First-principles data

| Crystal | Space group | System | Method | Remark | Result |
|---|---|---|---|---|---|
| beta-Ga₂O₃ | C2/m, #12 | Sr replacing Ga, Ga site surrounded by 6 O atoms averaging 2.00 Å away, m_tot(q = 0) = 1 μB, m_tot(q = -1) = 0 μB | DD-r²SCAN | the same atoms are lower as another defect; the host also self-traps holes; such barriers missed their lab check, and real ones can be far lower | ΔEb for h⁺ capture (Marcus), initial charge state -1 0.02 eV |
| zincblende InP | F4̄3m, #216 | Ag replacing In, M_tot = 2 μ_B at q = 0, M_tot = 1 μ_B at q = -1 | DD-r²SCAN | such barriers missed their lab check, and real ones can be far lower | Marcus activation energy for electron capture by the defect in charge state 0 2.23 eV; ΔEb for h⁺ capture (Marcus), initial charge state -1 0.21 eV |
| wurtzite ZnO | - | Cr replacing Zn, M_tot = 2 μ_B at q = +2, M_tot = 3 μ_B at q = +1 | DD-r²SCAN | such barriers missed their lab check, and real ones can be far lower | Marcus activation energy for electron capture by the defect in charge state +2 0.02 eV; hole capture barrier Eb (classical, CCD, initial charge state q = +1) 0.03 eV; ΔEb for h⁺ capture (Marcus), initial charge state +1 0.02 eV |
| monoclinic ZrO₂ | P2₁/c, #14 | Zn replacing Zr, M_tot = 1 μ_B at q = -1, M_tot = 0 μ_B at q = -2 | r²SCAN | one charge is never the lowest (negative U); from an extrapolated curve; such barriers missed their lab check, and real ones can be far lower | Marcus activation energy for electron capture by the defect in charge state -1 2.26 eV |
| anatase TiO2 | I41/amd | Co on Ti's site, net spin 2 μB at charge +1 and 1 μB at charge 0 | r²SCAN | the same atoms are lower as another defect; such barriers missed their lab check, and real ones can be far lower | Marcus activation energy for electron capture by the defect in charge state +1 0.66 eV |
| ordered Hf₀.₅Zr₀.₅O₂ | Pc, #7 | Cr replacing Hf, M_tot = 1 μ_B at q = +1, M_tot = 2 μ_B at q = 0 | r²SCAN | from an extrapolated curve; such barriers missed their lab check, and real ones can be far lower | Marcus activation energy for electron capture by the defect in charge state +1 1.69 eV |
| A-type La₂O₃ | - | C replacing O, total magnetic moment 0 μB for q = +6 and 1 μB for q = +5, metastable configuration at q = +6 | HSE | one charge is never the lowest (negative U); an unsure charge correction; other motions may carry the capture; such barriers missed their lab check, and real ones can be far lower | Marcus activation energy for electron capture by the defect in charge state +6 0.03 eV |
| α-quartz SiO2 | P3221 | Mg on Si's site next to a vacancy of O, net spin 0 μB at charge 0 and 1 μB at charge -1, in a metastable form at charge 0 | r²SCAN | it has rearranged away from the named sites; the carrier changes its orbital on the way; one vibration describes it poorly; such barriers missed their lab check, and real ones can be far lower | Marcus activation energy for electron capture by the defect in charge state 0 0.07 eV; hole capture barrier Eb (classical, CCD, initial charge state q = -1) 0.46 eV; ΔEb for h⁺ capture (Marcus), initial charge state -1 0.06 eV |
| diamond cubic Si | Fd3̄m, #227 | Pt at a substitutional site neighboring the F interstitial, total magnetic moment 0 μB for q = +1 and 1 μB for q = 0, metastable configuration at q = 0 | HISS | it has rearranged away from the named sites; such barriers missed their lab check, and real ones can be far lower | Marcus activation energy for electron capture by the defect in charge state +1 0.22 eV; hole capture barrier Eb (classical, CCD, initial charge state q = 0) 1.94 eV; ΔEb for h⁺ capture (Marcus), initial charge state 0 2.31 eV |
| beta-Si3N4 | P63/m | C on Si's site next to Ge on Si's site, net spin 0 μB at charge -2 and 1 μB at charge -3, in a metastable form at charge -2 | HISS | one charge is never the lowest (negative U); other motions may carry the capture; one vibration describes it poorly; the carrier changes its orbital on the way; from an extrapolated curve; such barriers missed their lab check, and real ones can be far lower | ΔEb for h⁺ capture (Marcus), initial charge state -3 0.89 eV |
| rutile SnO2 | P42/mnm | Mn on Sn's site, net spin 3 μB at charge 0 and 4 μB at charge -1 | HISS | the carrier changes its orbital on the way; such barriers missed their lab check, and real ones can be far lower | Marcus activation energy for electron capture by the defect in charge state 0 0.02 eV; hole capture barrier Eb (classical, CCD, initial charge state q = -1) 0.51 eV; ΔEb for h⁺ capture (Marcus), initial charge state -1 0.34 eV |
| bixbyite In₂O₃ | Ia3̄, #206 | Pd replacing In, In site surrounded by 6 O atoms averaging 2.18 Å away, m_tot(q = +1) = 0 μB, m_tot(q = 0) = 1 μB | HISS | the carrier changes its orbital on the way; such barriers missed their lab check, and real ones can be far lower | Marcus activation energy for electron capture by the defect in charge state +1 0.02 eV |
| Cu₂O | Pn3̄m, #224 | Cl replacing O, M_tot = 0 μ_B at q = +1, M_tot = 1 μ_B at q = 0 | HISS | it has rearranged away from the named sites; one charge is never the lowest (negative U); one vibration describes it poorly; from an extrapolated curve; such barriers missed their lab check, and real ones can be far lower | Marcus activation energy for electron capture by the defect in charge state +1 0.05 eV; ΔEb for h⁺ capture (Marcus), initial charge state 0 0.30 eV |
| wurtzite AlN | - | Re replacing Al, total magnetic moment 0 μB for q = 0 and 1 μB for q = -1, metastable configuration at q = -1 | HSE | such barriers missed their lab check, and real ones can be far lower | Marcus activation energy for electron capture by the defect in charge state 0 0.02 eV |
| zincblende CdTe | F4̄3m, #216 | Ge replacing Cd, M_tot = 0 μ_B at q = +2, M_tot = 1 μ_B at q = +1 | DD-r²SCAN | such barriers missed their lab check, and real ones can be far lower | Marcus activation energy for electron capture by the defect in charge state +2 0.43 eV; hole capture barrier Eb (classical, CCD, initial charge state q = +1) 0.04 eV; ΔEb for h⁺ capture (Marcus), initial charge state +1 0.03 eV |
| diamond (C) | - | Mg at a substitutional site neighboring the H interstitial, M_tot = 2 μ_B at q = +1, M_tot = 1 μ_B at q = 0 | HSE | such barriers missed their lab check, and real ones can be far lower | ΔEb for h⁺ capture (Marcus), initial charge state 0 1.39 eV |
| zinc-blende GaAs | F-43m | Si on As's site next to a vacancy of As, net spin 0 μB at charge +2 and 1 μB at charge +1 | DD-r²SCAN | one charge is never the lowest (negative U); other motions may carry the capture; such barriers missed their lab check, and real ones can be far lower | Marcus activation energy for electron capture by the defect in charge state +2 0.14 eV |
| corundum (Al₂O₃) | - | Si replacing Al neighboring the H interstitial, M_tot = 0 μ_B at q = +2, M_tot = 1 μ_B at q = +1 | r²SCAN | it has rearranged away from the named sites; one charge is never the lowest (negative U); the pair isn't bound at some charges; other motions may carry the capture; one vibration describes it poorly; from an extrapolated curve; such barriers missed their lab check, and real ones can be far lower | ΔEb for h⁺ capture (Marcus), initial charge state +1 0.03 eV |
| diamond-cubic Ge | - | As at a substitutional site neighboring Bi at a substitutional site, M_tot = 0 μ_B at q = +2, M_tot = 1 μ_B at q = +1 | DD-r²SCAN | one charge is never the lowest (negative U); the pair isn't bound at some charges; from an extrapolated curve; such barriers missed their lab check, and real ones can be far lower | Marcus activation energy for electron capture by the defect in charge state +2 0.19 eV; ΔEb for h⁺ capture (Marcus), initial charge state +1 0.13 eV |
| bixbyite Y₂O₃ | - | N replacing O, M_tot = 1 μ_B at q = 0, M_tot = 0 μ_B at q = -1 | DD-r²SCAN | the host also self-traps holes; such barriers missed their lab check, and real ones can be far lower | ΔEb for h⁺ capture (Marcus), initial charge state -1 1.05 eV |
| 3C-SiC | F-43m | Mg on Si's site, net spin 2 μB at charge 0 and 1 μB at charge -1 | HSE | such barriers missed their lab check, and real ones can be far lower | Marcus activation energy for electron capture by the defect in charge state 0 0.87 eV; ΔEb for h⁺ capture (Marcus), initial charge state -1 0.15 eV |
| zincblende Si₀.₅Ge₀.₅ | F4̄3m, #216 | P replacing Si neighboring a Si vacancy defect, ordered alloy, total magnetic moment 1 μB for q = 0 and 2 μB for q = -1 | HISS | the spin is unsure; the same atoms are lower as another defect; such barriers missed their lab check, and real ones can be far lower | ΔEb for h⁺ capture (Marcus), initial charge state -1 0.41 eV |
| tetragonal SrTiO₃ | - | Cr replacing Ti, M_tot = 0 μ_B at q = +2, M_tot = 1 μ_B at q = +1 | r²SCAN | the same atoms are lower as another defect; depends on the cell's size; may include a distortion of the host itself; such barriers missed their lab check, and real ones can be far lower | Marcus activation energy for electron capture by the defect in charge state +2 0.34 eV; hole capture barrier Eb (classical, CCD, initial charge state q = +1) 0.04 eV; ΔEb for h⁺ capture (Marcus), initial charge state +1 0.04 eV |
| monoclinic HfO₂ | - | Sn replacing Hf neighboring the H interstitial, M_tot = 0 μ_B at q = +1, M_tot = 1 μ_B at q = 0 | HSE | one charge is never the lowest (negative U); such barriers missed their lab check, and real ones can be far lower | Marcus activation energy for electron capture by the defect in charge state +1 0.00 eV |